DFT results

When a neutral vacancy on the Se sublattice (next to 1 Cd and 3 Zn) in ordered Cd0.4Zn0.6S0.2Se0.8 in No. 5 (relative to the pure elements, supercell of 40 atoms) is calculated with HSE06 hybrid DFT, the formation energy E_f is 3.5 eV.